DFT results

According to DFT (r2SCAN), BiIn2Mg4 (Cmcm) has an imaginary part of the dielectric constant due to interband transitions at 0.5 eV of 67, an imaginary part of the dielectric constant due to interband transitions at 0.75 eV of 58, an imaginary part of the dielectric constant due to interband transitions at 1 eV of 42, an imaginary part of the dielectric constant due to interband transitions at 1.25 eV of 42, an imaginary part of the dielectric constant due to interband transitions at 1.5 eV of 37 and an imaginary part of the dielectric constant due to interband transitions at 2 eV of 28. According to DFT (r2SCAN), Ir2Y5Ge (I4/mcm) has a reflectivity for light of wavelength 450 nm of 48 %, a reflectivity for light of wavelength 550 nm of 51 %, a reflectivity for light of wavelength 633 nm of 52 % and a reflectivity for light of wavelength 650 nm of 52 %. At the DFT (r2SCAN) level, Ag5In2F12 (C2/m) shows a m_e* of 4.30 m_e. According to r²SCAN+rVV10, KYTe2 (R-3m) has an electron effective mass m_n* (density of states) of 1.4 m_e, an electron effective density of states (Nc) at 300 K of 4.1e+19 cm^-3, an energy distance from the lowest conduction band to the next of 1.85 eV, a hole eff. mass of 0.53 m_e, a hole DOS effective mass of 1.0 m_e and a 300 K effective density of valence-band states N_V of 2.7e+19 cm^-3. According to DFT (r2SCAN), Co16VY2 (R3m) has an atomic volume of 12.7 Å3/atom. According to DFT (r2SCAN), Au3PdSc4 (Pmmm) has an average QTAIM atomic volume of Sc of 11.0 Å^3, an average QTAIM atomic volume of Pd of 25.4 Å^3 and an average QTAIM atomic volume of Au of 27.6 Å^3. According to DFT (r2SCAN), Al8Mn4Nd (I4/mmm) (remark: 4f levels left out) has a calculated E_gap of 0.00 eV. At the DFT (r2SCAN) level, YRuBN (P4/nmm) shows an absorption cross section per unit volume of a small sphere in water from 400 to 700 nm of 23 μm²/μm³ and an absorption cross section per unit volume of a small sphere in water from 700 to 1350 nm of 5.0 μm²/μm³. At the DFT (r2SCAN) level, Ga7Pd5La (Imm2) shows a ⟨q_Bader⟩(La) of 1.54 e, a ⟨q_Bader⟩(Pd) of -0.64 e and a ⟨q_Bader⟩(Ga) of 0.23 e. At the DFT (r2SCAN) level, Sn3Ir4ScSr2 (P-4m2) shows an avg. Im ε_inter for λ from 800 to 2500 nm of 28. According to DFT (r2SCAN), SnPtSr (Pnma) has a formation energy of -0.94 eV/atom. At the DFT (r2SCAN) level, Y2Cu4Ga3Sn (P-4m2) shows an incompressibility of 100 GPa. According to DFT (r2SCAN), InAgHfMg (P4mm) has an atomic volume of 20.1 Å3/atom. At the DFT (r2SCAN) level, Ca2NiPt4Sn3 (P-4m2) shows a free-carrier plasma frequency of 3.56 eV, an RMS Fermi velocity of 4.73 ×10⁵ m/s, a λ × ρ_0 of 19.2 ×10⁻¹⁶ Ω m², a lowest plasma frequency ω_p of 2.63 eV, a plasma frequency along the direction where it is highest of 3.95 eV and an electrical resistivity times electron mean free path (ρ·λ) for transport along the best axis of 15.7 ×10⁻¹⁶ Ω m². According to DFT (r2SCAN), AuPtPd (P3m1) has an average QTAIM atomic volume of Pd of 14.8 Å^3, an average QTAIM atomic volume of Pt of 16.5 Å^3 and an average QTAIM atomic volume of Au of 16.4 Å^3. According to r²SCAN+rVV10, NpBrCl2 (Cc) has a spontaneous magnetization of 0.35 T.